TaRu₂Fe (Fm3̄m), neutral Ru-on-Ta antisite defect, calculated in a cell of 32 atoms / WC / electronic DOS in a window of about ±0.4 eV centered on the Fermi energy 0.869 states/eV per atom / spin polarisation in the vicinity of the Fermi level -19.89 % / total magnetization of the cell 34.68 Bohr magnetons / largest atomic spin magnetic moment 3.166 Bohr magnetons